DFT results

Task: estimate the r²SCAN result for V3Mn3BeGe2 (space group P-62m).
Answer: max. atomic moment 3.11 μ_B, net magnetization 0.00 T and magnitude of the spin polarization at the Fermi level 0.0 %

Q: What does r2SCAN+U give for LiV2O5 (space group Pmn21)?
A: The max. atomic moment is 0.64 μ_B, the net magnetization is 0.00 T and the energy of the lowest non-ferromagnetic order relative to the ferromagnetic state is -16 meV per magnetic atom.

Q: What does r2SCAN+U give for LiMgVF7 (space group P1) (remark: the magnetic order is undecided)?
A: The max. atomic moment is 0.77 μ_B, the net magnetization is 0.11 T and the energy of the lowest non-ferromagnetic order relative to the ferromagnetic state is 0.0 meV per magnetic atom.

Q: What does r2SCAN+rVV10 give for K5Cu3Br9 (space group Cm)?
A: The max. atomic moment is 0.33 μ_B, the net magnetization is 0.00 T and the energy of the lowest non-ferromagnetic order relative to the ferromagnetic state is -2 meV per magnetic atom.

Task: estimate the r2SCAN+rVV10 result for GdCl3 (gadolinium chloride) (space group P63/m) (remark: the magnetic order is undecided).
Answer: max. atomic moment 6.98 μ_B, net magnetization 0.85 T and energy of the lowest non-ferromagnetic order relative to the ferromagnetic state 0.0 meV per magnetic atom
When GdCl3 (P63/m) is measured, the saturation magnetisation is 0.844 T (Y(OH)3 type).

Q: What does r²SCAN give for Mn2AlSi (space group I4/mmm)?
A: The max. atomic moment is 2.98 μ_B and the magnitude of the spin polarization at the Fermi level is 0.0 %.

Task: estimate the r²SCAN result for MgMn3CoNi3 (space group Pmmm).
Answer: max. atomic moment 3.54 μ_B, net magnetization 1.65 T, magnitude of the spin polarization at the Fermi level 96 % and energy of the lowest non-ferromagnetic order relative to the ferromagnetic state 54 meV per magnetic atom

Task: estimate the r²SCAN result for VZn6 (space group C2/m).
Answer: max. atomic moment 2.11 μ_B, net magnetization 0.00 T and magnitude of the spin polarization at the Fermi level 0.0 %

Q: What does r²SCAN give for Rb5Ba2MnSi2 (space group Amm2)?
A: The max. atomic moment is 3.93 μ_B, the net magnetization is 0.00 T, the magnitude of the spin polarization at the Fermi level is 2 % and the energy of the lowest non-ferromagnetic order relative to the ferromagnetic state is -151 meV per magnetic atom.

Task: estimate the r²SCAN result for Li3Fe5O9 (space group P21).
Answer: max. atomic moment 3.55 μ_B, net magnetization 0.00 T and energy of the lowest non-ferromagnetic order relative to the ferromagnetic state -404 meV per magnetic atom

Q: What does r²SCAN give for Co5Pd (space group R32)?
A: The max. atomic moment is 2.01 μ_B, the net magnetization is 1.62 T, the magnitude of the spin polarization at the Fermi level is 61 % and the energy of the lowest non-ferromagnetic order relative to the ferromagnetic state is 151.2 meV per magnetic atom.

Task: estimate the r²SCAN result for CaMnFeGe2 (space group Cmme).
Answer: max. atomic moment 3.73 μ_B, net magnetization 0.00 T, magnitude of the spin polarization at the Fermi level 0.0 % and energy of the lowest non-ferromagnetic order relative to the ferromagnetic state -90.8 meV per magnetic atom